First-principles data

Within r2SCAN+rVV10, the reaction O-Si(OEt)3* → O-SiH(OEt)2* + MeCH=O (β-hydride elimination; following O-H* + Si(OEt)4 → O-Si(OEt)3* + EtOH; the grafted Si is bonded to one O of the surface) on α-cristobalite SiO2(101) with 4.9 single silanols per nm² (1.63 nm² cell) is found to have a Si-H bond length of the newly formed bond in the product of 1.47 Å.